Calculated properties

With DFT-r2SCAN, we obtain for Heusler HfRu2Sn a rms displacement along one axis at 0 K (Ru) of 0.031 Å, a rms displacement along one axis at 0 K (Hf) of 0.027 Å and a rms displacement along one axis at 0 K (Sn) of 0.031 Å. With DFT-r2SCAN, we obtain for avogadrite (potassium tetrafluoroborate) a rms displacement along one axis at 0 K (K) of 0.066 Å, a rms displacement along one axis at 0 K (B) of 0.063 Å and a rms displacement along one axis at 0 K (F) of 0.079 Å. Calculations on BaLi2Se4Si (space group I-42m, No. 121) with r²SCAN+rVV10 yield a rms displacement along one axis at 0 K (Li) of 0.100 Å, a rms displacement along one axis at 0 K (Ba) of 0.040 Å, a rms displacement along one axis at 0 K (Si) of 0.048 Å and a rms displacement along one axis at 0 K (Se) of 0.046 Å. With DFT-r2SCAN, we obtain for the hafnium zirconium oxide Hf3ZrO8 (space group P1, No. 1) a rms displacement along one axis at 0 K (Hf) of 0.027 Å, a rms displacement along one axis at 0 K (Zr) of 0.031 Å and a rms displacement along one axis at 0 K (O) of 0.052 Å.